Simulation summary

ligand-exchange intermediate for Ti(CH3)Cl3(g) + Zn(C2H5)2(g) → Ti(C2H5)Cl3(g) + Zn(C2H5)(CH3)(g), singlet, whose only reacting bonds are the old Ti-C and the new Ti-C, off the path; ωB97X-D3(BJ); interatomic distance R(Ti-C) for the bond cleaved during the reaction 2.04 Å; bond order (Mayer) of the Ti–C bond broken on going from reactants to products 1.20; interatomic distance R(Zn-C) for the bond cleaved during the reaction 4.55 Å; bond order (Mayer) of the Zn–C bond broken on going from reactants to products 0.00; Ti–C distance (bond formed in the reaction) 2.04 Å; Mayer bond index of the Ti-C bond that the reaction creates 1.13